First-principles data

HISS run on N_O + H near the interface of amorphous Al2O3 on amorphous InGa3Zn2O8, d_int = 0.2 Å (in a-InGa3Zn2O8, from interface #1) (remark: one site in one model; a metastable level in HSE06; the passivant doesn't stay bonded at the defect; includes a wider rearrangement of the stack; an unsure charge correction; the same calculation in HSE06 missed its lab check) finished: E_t − E_v (+5/+4), a-InGa3Zn2O8 = 2.00 eV
HISS run on N_O near the a-HfO2/a-InGa3Zn2O8 interface, site in the amorphous InGa3Zn2O8 film, 1.5 Å off interface 1, bonds to 2 gallium and 1 hafnium (remark: one site in one model; a metastable level in HSE06; the glass itself may hold the carrier; includes a wider rearrangement of the stack; not converged with the cell's size; its depth differs with its charge; the same calculation in HSE06 missed its lab check) finished: E_t − E_v (+4/+1), a-InGa3Zn2O8 = 3.24 eV